First-principles data

* wurtzite ZnS with Cd on 33.3% of the cation sites, stress-free, one quasi-random Zn32Cd16S48 cell: r2SCAN+rVV10 (remark: not checked against measurements) electromechanical coupling factor kt² 1.1 %
* amorphous In-Ga oxide (In:Ga = 2:1), O atom (bonded to 2 In and 1 Ga; 2.78 Å from the defect) at an O vacancy holding one H (charge -1; as H on metal; the missing O was bonded to 1 In and 2 Ga; nearest metals Ga at 1.8 Å, Ga at 2.0 Å, In at 2.4 Å, Ga at 2.8 Å and In at 3.1 Å): HSE06 on r2SCAN geometries (remark: such values missed their lab check; a learned potential made the glass; it may ionize in a larger cell; metals trap two of the electrons, and in HSE06 such forms are almost never as stable as charge +1) oxygen-17 quadrupolar coupling C_Q 5.68 MHz